First-principles data

PBEsol on HSE06 geometries run on Si, complex formed by substitutional Au and a vanadium interstitial defect, charge -1, spin 3/2, about C3v symmetry, nucleus: Si with 4 Si at 2.34 to 2.36 Å, 5.97 Å from the atom with the most spin, mean of 3 alike (remark: sensitive to the k-mesh) finished: Voronoi spin population of the atom = 0.016 electrons
PBEsol on HSE06 geometries run on baddeleyite-type HfO2, complex formed by Si at the Hf position and Si at the Hf position, charge -1, spin 1/2, about C1 symmetry, nucleus: Hf with 7 O at 2.04 to 2.23 Å, 3.46 Å from the atom with the most spin (remark: this charge is never the stable one) finished: Voronoi spin population of the atom = 0.010 electrons
HSE06 run on 3C-SiC, Mo at the Si position, 3C polytype, charge +1, spin 1/2, about D2d symmetry, nucleus: Mo with 4 C at 1.98 Å, part of the defect and with the most spin finished: Voronoi spin population of the atom = 0.787 electrons, spin-up minus spin-down s occupation in the atom's PAW sphere = 0.005 electrons, spin-up minus spin-down p occupation in the atom's PAW sphere = -0.004 electrons, d-orbital spin population in the atom's PAW sphere = 0.698 electrons
DD-PBE0 on HSE06 geometries run on monoclinic ZrO2, complex formed by N at the O position and Ti at the Zr position, charge +2, spin 1/2, on the O site with 3 Zr at a mean 2.09 Å, about C1 symmetry, nucleus: Ti with 6 O at 1.92 to 2.28 Å and 1 N at 2.02 Å, part of the defect, 2.02 Å from the atom with the most spin finished: Voronoi spin population of the atom = -0.034 electrons